Computed values

When the Hf4AlC2Se(11-20) surface [P-6m2, no. 187] (6.6 Å film) is calculated with PBEsol, the work function is 3.49 eV.

When a neutral B interstitial in W2IrPt [P4/mmm] (36-atom cell, from the pure elements) is calculated with optPBE-vdW (remark: doubtful: it includes the strain energy of another functional's geometry), the formation energy is 1.30 eV.